Relaxed structures from a DFT study of Ge at the coincidence interface of Ru(0001) with bcc Ta(110)

They can include metastable forms and reference structures, such as a clean host or a free molecule. Learned potentials proposed many of the starting structures, and made any amorphous part.

A periodic cell (GeRu83Ta40), relaxed in r2SCAN with the first 22 atoms held:
124
Lattice="-4.0563 7.0257 0 -6.7605 -7.0257 0 -0.5443 -0.341 24.4468" pbc="T T T"
Ta -5.84 -5.061 20.402
Ta -8.843 -3.606 20.443
Ta -6.482 -2.196 20.449
Ta -9.472 -0.865 20.43
Ta -4.063 -0.865 20.43
Ta -7.08 0.648 20.432
Ta -1.671 0.648 20.432
Ta -4.488 1.965 20.402
Ta -7.491 3.42 20.443
Ta -5.131 4.83 20.449
Ru -6.695 -4.581 22.696
Ru -5.197 -2.349 22.712
Ru -7.977 -2.241 22.729
Ru -2.569 -2.241 22.729
Ru -9.255 0.135 22.736
Ru -3.846 0.135 22.736
Ru -7.994 2.344 22.735
Ru -2.585 2.344 22.735
Ru -5.344 2.445 22.696
Ru -3.846 4.677 22.712
Ru -6.494 -0.021 22.759
Ru -1.085 -0.021 22.759
Ru -6.048 -5.844 0.429
Ru -7.432 -3.506 0.423
Ru -4.718 -3.526 0.416
Ru -8.766 -1.159 0.42
Ru -6.047 -1.192 0.425
Ru -3.358 -1.158 0.418
Ru -7.379 1.159 0.441
Ru -4.696 1.181 0.436
Ru -1.971 1.159 0.442
Ru -6.08 3.522 0.418
Ru -3.367 3.498 0.41
Ru -4.695 5.833 0.423
Ru -6.066 -4.289 2.534
Ru -7.414 -1.957 2.525
Ru -4.701 -1.963 2.534
Ru -2.006 -1.955 2.521
Ru -8.76 0.386 2.528
Ru -6.049 0.38 2.536
Ru -3.35 0.387 2.533
Ru -0.64 0.378 2.532
Ru -7.414 2.725 2.537
Ru -4.714 2.736 2.535
Ru -2.008 2.725 2.537
Ru -3.347 5.065 2.523
Ru -6.065 -5.861 4.67
Ru -7.42 -3.522 4.68
Ru -4.713 -3.52 4.68
Ru -8.768 -1.178 4.679
Ru -6.064 -1.182 4.667
Ru -3.357 -1.187 4.665
Ru -7.426 1.165 4.664
Ru -4.713 1.165 4.687
Ru -2.005 1.162 4.667
Ru -6.068 3.509 4.674
Ru -3.358 3.51 4.669
Ru -4.709 5.847 4.679
Ru -6.066 -4.305 6.819
Ru -7.409 -1.964 6.809
Ru -4.712 -1.959 6.816
Ru -2.003 -1.971 6.807
Ru -8.775 0.379 6.821
Ru -6.08 0.391 6.776
Ru -3.368 0.372 6.783
Ru -0.671 0.39 6.815
Ru -7.427 2.723 6.822
Ru -4.715 2.718 6.792
Ru -2.017 2.726 6.822
Ru -3.36 5.07 6.811
Ru -6.099 -5.882 8.927
Ru -7.416 -3.534 8.918
Ru -4.73 -3.504 8.931
Ru -8.756 -1.208 8.906
Ru -6.055 -1.166 8.932
Ru -3.325 -1.244 8.922
Ge -4.756 1.137 8.949
Ru -7.47 1.176 8.948
Ru -2.05 1.184 8.927
Ru -6.087 3.495 8.933
Ru -3.361 3.535 8.93
Ru -4.721 5.851 8.926
Ru -7.323 -2.054 11.036
Ru -8.86 0.321 11.049
Ru -6.053 -4.377 11.073
Ru -4.694 -1.895 11.088
Ru -3.455 0.323 11.1
Ru -0.774 0.445 11.076
Ru -4.69 2.625 11.113
Ru -7.477 2.768 11.087
Ru -2.052 2.775 11.078
Ru -5.966 4.977 11.064
Ru -3.336 5.133 11.059
Ru -6.255 0.413 11.207
Ta -7.381 -4.273 13.349
Ta -4.966 -2.943 13.365
Ta -7.984 -1.416 13.352
Ta -2.592 -1.428 13.375
Ta -10.817 -0.125 13.377
Ta -5.385 -0.112 13.427
Ta -8.403 1.348 13.367
Ta -2.966 1.343 13.37
Ta -6.027 2.748 13.357
Ta -3.614 4.082 13.35
Ta -5.9 -4.982 15.725
Ta -8.86 -3.603 15.718
Ta -6.451 -2.184 15.731
Ta -9.413 -0.783 15.719
Ta -3.995 -0.785 15.742
Ta -1.545 0.607 15.747
Ta -4.543 2.039 15.731
Ta -7.507 3.421 15.73
Ta -5.093 4.836 15.734
Ta -6.964 0.615 15.756
Ta -7.378 -4.313 18.048
Ta -4.972 -2.895 18.07
Ta -7.932 -1.512 18.067
Ta -2.52 -1.515 18.073
Ta -10.921 -0.086 18.065
Ta -5.514 -0.085 18.072
Ta -8.473 1.317 18.073
Ta -3.063 1.315 18.075
Ta -6.025 2.713 18.053
Ta -3.617 4.133 18.068

A slab (GeRu83Ta40), relaxed in r2SCAN with the first 22 atoms held:
124
Lattice="-4.0563 7.0257 0 -6.7605 -7.0257 0 0 0 34.99" pbc="T T F"
Ta -5.84 -5.061 13.443
Ta -4.488 1.965 13.443
Ta -6.482 -2.196 13.49
Ta -9.472 -0.865 13.47
Ta -4.063 -0.865 13.47
Ta -7.08 0.648 13.472
Ta -1.671 0.648 13.472
Ta -7.491 3.42 13.483
Ta -2.083 3.42 13.483
Ta -5.131 4.83 13.49
Ru -6.695 -4.581 15.737
Ru -5.344 2.445 15.737
Ru -5.197 -2.349 15.753
Ru -7.977 -2.241 15.77
Ru -2.569 -2.241 15.77
Ru -6.494 -0.021 15.8
Ru -1.085 -0.021 15.8
Ru -9.255 0.135 15.776
Ru -3.846 0.135 15.776
Ru -7.994 2.344 15.776
Ru -2.585 2.344 15.776
Ru -3.846 4.677 15.753
Ta -7.411 -4.318 6.499
Ta -4.972 -2.914 6.499
Ta -7.948 -1.505 6.503
Ta -2.539 -1.505 6.504
Ta -5.511 -0.103 6.498
Ta -0.102 -0.103 6.498
Ta -8.49 1.304 6.501
Ta -3.081 1.304 6.501
Ta -6.059 2.707 6.499
Ta -3.621 4.112 6.499
Ta -5.919 -5.018 8.765
Ta -3.484 -3.614 8.759
Ta -6.462 -2.211 8.764
Ta -9.44 -0.806 8.764
Ta -4.032 -0.806 8.764
Ta -7.001 0.597 8.764
Ta -1.593 0.597 8.765
Ta -4.566 2.008 8.765
Ta -2.132 3.411 8.759
Ta -5.11 4.815 8.764
Ta -7.392 -4.325 11.09
Ta -4.984 -2.901 11.106
Ta -7.942 -1.518 11.108
Ta -2.534 -1.518 11.108
Ta -5.527 -0.097 11.108
Ta -0.119 -0.097 11.108
Ta -8.488 1.305 11.11
Ta -3.079 1.305 11.111
Ta -6.04 2.701 11.09
Ta -3.631 4.125 11.107
Ru -6.586 -6.181 17.916
Ru -5.257 -3.867 17.906
Ru -7.969 -3.842 17.912
Ru -9.305 -1.497 17.906
Ru -6.585 -1.531 17.917
Ru -3.895 -1.496 17.912
Ru -7.917 0.821 17.934
Ru -5.235 0.843 17.918
Ru -2.509 0.82 17.934
Ru -6.618 3.183 17.913
Ru -3.905 3.161 17.9
Ru -5.233 5.493 17.91
Ru -6.604 -4.626 20.027
Ru -7.95 -2.291 20.015
Ru -5.238 -2.298 20.016
Ru -2.54 -2.291 20.015
Ru -6.586 0.044 20.025
Ru -1.177 0.045 20.023
Ru -9.296 0.052 20.019
Ru -3.887 0.052 20.019
Ru -7.95 2.391 20.022
Ru -5.251 2.401 20.019
Ru -2.54 2.391 20.017
Ru -3.886 4.729 20.029
Ru -6.593 -6.194 22.167
Ru -7.948 -3.854 22.174
Ru -5.244 -3.853 22.165
Ru -9.301 -1.512 22.157
Ru -6.592 -1.512 22.155
Ru -3.892 -1.509 22.157
Ru -7.946 0.831 22.157
Ru -5.242 0.829 22.156
Ru -2.538 0.829 22.154
Ru -6.596 3.171 22.172
Ru -3.891 3.173 22.158
Ru -5.24 5.514 22.153
Ru -6.6 -4.637 24.314
Ru -7.943 -2.291 24.3
Ru -5.243 -2.288 24.303
Ru -2.541 -2.292 24.299
Ru -6.597 0.047 24.309
Ru -3.888 0.049 24.311
Ru -9.297 0.051 24.298
Ru -1.189 0.054 24.297
Ru -7.943 2.393 24.307
Ru -5.245 2.39 24.298
Ru -2.537 2.388 24.296
Ru -3.89 4.733 24.314
Ru -6.594 -6.197 26.44
Ru -7.948 -3.852 26.442
Ru -5.243 -3.855 26.436
Ru -9.301 -1.515 26.404
Ru -6.592 -1.513 26.449
Ru -3.89 -1.516 26.447
Ru -7.949 0.831 26.444
Ru -5.243 0.836 26.439
Ru -2.538 0.831 26.447
Ru -6.597 3.174 26.442
Ru -3.888 3.175 26.401
Ru -5.239 5.514 26.401
Ru -6.593 -4.633 28.494
Ru -7.921 -2.291 28.497
Ru -5.245 -2.298 28.483
Ru -2.554 -2.279 28.495
Ru -3.898 0.047 28.483
Ru -9.277 0.078 28.495
Ru -6.581 0.086 28.482
Ru -1.222 0.099 28.497
Ru -2.502 2.34 28.498
Ru -7.96 2.364 28.488
Ru -5.258 2.365 28.495
Ge -3.889 4.733 28.627

A slab (GeRu84Ta40), relaxed in r2SCAN with the first 22 atoms held:
125
Lattice="-4.0563 7.0257 0 -6.7605 -7.0257 0 0 0 34.99" pbc="T T F"
Ta -5.84 -5.061 13.443
Ta -4.488 1.965 13.443
Ta -6.482 -2.196 13.49
Ta -9.472 -0.865 13.47
Ta -4.063 -0.865 13.47
Ta -7.08 0.648 13.472
Ta -1.671 0.648 13.472
Ta -7.491 3.42 13.483
Ta -2.083 3.42 13.483
Ta -5.131 4.83 13.49
Ru -6.695 -4.581 15.737
Ru -5.344 2.445 15.737
Ru -5.197 -2.349 15.753
Ru -7.977 -2.241 15.77
Ru -2.569 -2.241 15.77
Ru -6.494 -0.021 15.8
Ru -1.085 -0.021 15.8
Ru -9.255 0.135 15.776
Ru -3.846 0.135 15.776
Ru -7.994 2.344 15.776
Ru -2.585 2.344 15.776
Ru -3.846 4.677 15.753
Ge -5.917 -5.015 4.779
Ta -4.976 -2.912 6.405
Ta -0.098 -0.1 6.406
Ta -7.586 -4.235 6.508
Ta -7.95 -1.507 6.493
Ta -2.538 -1.504 6.46
Ta -5.491 -0.082 6.477
Ta -8.316 1.219 6.514
Ta -3.108 1.262 6.497
Ta -6.033 2.751 6.494
Ta -3.645 4.093 6.478
Ta -3.484 -3.611 8.743
Ta -4.025 -0.815 8.748
Ta -1.596 0.595 8.749
Ta -5.116 4.824 8.749
Ta -5.921 -5.016 8.754
Ta -6.454 -2.212 8.753
Ta -9.448 -0.803 8.755
Ta -6.975 0.581 8.815
Ta -4.567 2.008 8.783
Ta -2.161 3.429 8.809
Ta -7.382 -4.328 11.093
Ta -4.984 -2.909 11.101
Ta -7.943 -1.517 11.105
Ta -2.535 -1.519 11.1
Ta -5.514 -0.109 11.113
Ta -0.119 -0.089 11.101
Ta -8.497 1.309 11.114
Ta -3.075 1.312 11.112
Ta -6.046 2.693 11.092
Ta -3.647 4.136 11.114
Ru -6.587 -6.182 17.916
Ru -5.257 -3.866 17.904
Ru -7.969 -3.842 17.912
Ru -9.303 -1.496 17.911
Ru -6.586 -1.531 17.916
Ru -3.895 -1.495 17.91
Ru -7.917 0.82 17.934
Ru -5.234 0.844 17.915
Ru -2.508 0.821 17.933
Ru -6.617 3.184 17.913
Ru -3.905 3.16 17.904
Ru -5.233 5.495 17.915
Ru -6.601 -4.624 20.021
Ru -7.949 -2.29 20.017
Ru -5.237 -2.296 20.015
Ru -2.541 -2.289 20.017
Ru -6.585 0.045 20.026
Ru -1.177 0.045 20.026
Ru -9.294 0.053 20.022
Ru -3.886 0.053 20.022
Ru -7.949 2.392 20.019
Ru -5.249 2.401 20.021
Ru -2.541 2.392 20.019
Ru -3.885 4.73 20.016
Ru -6.592 -6.193 22.156
Ru -7.947 -3.853 22.162
Ru -5.243 -3.852 22.161
Ru -9.299 -1.509 22.158
Ru -6.592 -1.511 22.156
Ru -3.89 -1.509 22.158
Ru -7.945 0.831 22.157
Ru -5.24 0.833 22.156
Ru -2.536 0.831 22.158
Ru -6.594 3.173 22.162
Ru -3.89 3.174 22.161
Ru -5.24 5.514 22.156
Ru -6.594 -4.632 24.305
Ru -7.945 -2.29 24.304
Ru -5.241 -2.289 24.303
Ru -2.537 -2.29 24.304
Ru -9.297 0.052 24.304
Ru -6.593 0.052 24.304
Ru -3.888 0.052 24.304
Ru -1.185 0.052 24.305
Ru -7.946 2.394 24.304
Ru -5.242 2.394 24.305
Ru -2.537 2.394 24.304
Ru -3.889 4.737 24.304
Ru -6.594 -6.193 26.437
Ru -7.946 -3.851 26.439
Ru -5.242 -3.852 26.437
Ru -9.298 -1.509 26.439
Ru -6.593 -1.51 26.439
Ru -3.889 -1.509 26.439
Ru -7.946 0.832 26.439
Ru -5.242 0.833 26.437
Ru -2.538 0.832 26.44
Ru -6.594 3.174 26.439
Ru -3.889 3.174 26.437
Ru -5.241 5.516 26.439
Ru -6.594 -4.632 28.482
Ru -7.946 -2.29 28.483
Ru -5.242 -2.29 28.483
Ru -2.538 -2.29 28.483
Ru -9.3 0.051 28.483
Ru -6.595 0.051 28.482
Ru -3.892 0.051 28.483
Ru -1.186 0.051 28.482
Ru -7.946 2.393 28.483
Ru -5.242 2.394 28.482
Ru -2.538 2.393 28.483
Ru -3.89 4.736 28.483

A slab (GeRu84Ta40), relaxed in r2SCAN with the first 22 atoms held:
125
Lattice="-4.0563 7.0257 0 -6.7605 -7.0257 0 0 0 34.99" pbc="T T F"
Ta -5.84 -5.061 13.443
Ta -4.488 1.965 13.443
Ta -6.482 -2.196 13.49
Ta -9.472 -0.865 13.47
Ta -4.063 -0.865 13.47
Ta -7.08 0.648 13.472
Ta -1.671 0.648 13.472
Ta -7.491 3.42 13.483
Ta -2.083 3.42 13.483
Ta -5.131 4.83 13.49
Ru -6.695 -4.581 15.737
Ru -5.344 2.445 15.737
Ru -5.197 -2.349 15.753
Ru -7.977 -2.241 15.77
Ru -2.569 -2.241 15.77
Ru -6.494 -0.021 15.8
Ru -1.085 -0.021 15.8
Ru -9.255 0.135 15.776
Ru -3.846 0.135 15.776
Ru -7.994 2.344 15.776
Ru -2.585 2.344 15.776
Ru -3.846 4.677 15.753
Ta -7.412 -4.32 6.498
Ta -4.974 -2.915 6.498
Ta -7.949 -1.506 6.504
Ta -2.541 -1.506 6.504
Ta -5.511 -0.105 6.498
Ta -0.104 -0.104 6.498
Ta -8.49 1.302 6.501
Ta -3.082 1.302 6.501
Ta -6.06 2.706 6.499
Ta -3.621 4.11 6.498
Ta -5.918 -5.018 8.765
Ta -3.484 -3.614 8.759
Ta -6.461 -2.211 8.764
Ta -9.44 -0.806 8.765
Ta -4.031 -0.806 8.764
Ta -7.002 0.597 8.765
Ta -1.593 0.597 8.764
Ta -4.566 2.008 8.765
Ta -2.132 3.412 8.759
Ta -5.11 4.814 8.764
Ta -7.392 -4.326 11.09
Ta -4.983 -2.903 11.107
Ta -7.943 -1.519 11.108
Ta -2.534 -1.519 11.108
Ta -5.528 -0.098 11.108
Ta -0.119 -0.098 11.108
Ta -8.488 1.304 11.11
Ta -3.08 1.304 11.11
Ta -6.04 2.7 11.09
Ta -3.632 4.123 11.107
Ru -6.586 -6.181 17.916
Ru -5.257 -3.865 17.905
Ru -7.969 -3.841 17.912
Ru -9.303 -1.495 17.91
Ru -6.585 -1.531 17.916
Ru -3.895 -1.495 17.905
Ru -7.917 0.821 17.934
Ru -5.234 0.844 17.916
Ru -2.509 0.82 17.933
Ru -6.617 3.184 17.912
Ru -3.906 3.16 17.905
Ru -5.234 5.495 17.916
Ru -6.602 -4.624 20.022
Ru -7.948 -2.29 20.017
Ru -5.236 -2.296 20.019
Ru -2.541 -2.289 20.021
Ru -6.584 0.044 20.025
Ru -1.177 0.045 20.025
Ru -9.295 0.053 20.022
Ru -3.886 0.052 20.026
Ru -7.949 2.392 20.018
Ru -5.248 2.401 20.023
Ru -2.542 2.392 20.019
Ru -3.885 4.729 20.015
Ru -6.594 -6.193 22.154
Ru -7.947 -3.852 22.159
Ru -5.243 -3.851 22.164
Ru -9.299 -1.51 22.155
Ru -6.592 -1.511 22.158
Ru -3.891 -1.51 22.156
Ru -7.945 0.831 22.157
Ru -5.241 0.832 22.158
Ru -2.536 0.831 22.161
Ru -6.595 3.174 22.164
Ru -3.891 3.175 22.16
Ru -5.241 5.515 22.159
Ru -6.594 -4.633 24.304
Ru -7.947 -2.291 24.304
Ru -5.236 -2.287 24.311
Ru -2.541 -2.288 24.311
Ru -3.889 0.047 24.31
Ru -9.296 0.054 24.298
Ru -6.594 0.052 24.294
Ru -1.186 0.053 24.297
Ru -7.947 2.394 24.294
Ru -5.242 2.394 24.306
Ru -2.537 2.395 24.306
Ru -3.888 4.737 24.305
Ru -6.591 -6.193 26.442
Ru -5.239 -3.859 26.434
Ru -7.944 -3.847 26.438
Ru -9.296 -1.507 26.44
Ru -6.596 -1.501 26.435
Ru -5.245 0.832 26.433
Ru -2.534 0.831 26.438
Ru -6.6 3.172 26.435
Ru -3.892 3.175 26.431
Ru -5.24 5.521 26.434
Ru -3.89 -1.508 26.451
Ru -7.952 0.83 26.451
Ru -6.596 -4.628 28.485
Ru -7.932 -2.279 28.488
Ru -5.334 -2.341 28.521
Ru -2.451 -2.333 28.523
Ru -9.304 0.045 28.485
Ru -6.612 0.063 28.481
Ru -3.885 0.149 28.523
Ru -1.17 0.056 28.48
Ru -7.945 2.372 28.482
Ru -5.238 2.398 28.483
Ru -2.543 2.395 28.479
Ru -3.902 4.731 28.482
Ge -3.897 -1.515 30.321
